Computed values

InGa₂B₃AsSb₅ (Pmm2) | PET-OMAD-S (machine-learned potential) | bulk modulus 69 GPa
InLaSe₂ (R3̄m) | PET-OMAD-S (machine-learned potential) | bulk modulus 46 GPa
AgCuPt₂Mn₄ (C222) | HSE06 (remark: not the ground state) | bulk modulus 119 GPa
Cd₂Mg₂TeS₃ (Cm) | SOGGA | bulk modulus 53 GPa